When NdRh3C (Pm-3m, cubic) (-1.5% biaxial strain in the (001) plane) is calculated with r²SCAN (remark: doubtful), the electronic DOS in a window of about ±0.2 eV centered on the Fermi energy is 0.159 states/eV per atom.
When Fe7Ru (P-6m2, hexagonal) (at 16 GPa) is calculated with optB88-vdW, the electronic DOS in a window of about ±0.2 eV centered on the Fermi energy is 1.101 states/eV per atom.
We ran GGA-PBE on YAuIn (P-62m, hexagonal) (remark: doubtful) and found that its electronic DOS in a window of about ±0.2 eV centered on the Fermi energy is 0.371 states/eV per atom.
When Fe2Pt3Ni3 (P4mm) (+2% uniaxial strain along [001], other dimensions held) is calculated with revTPSS, the electronic DOS in a window of about ±0.2 eV centered on the Fermi energy is 0.794 states/eV per atom, the spin polarisation in the vicinity of the Fermi level is -53.09 % and the largest on-site spin moment is 3.122 μ_B.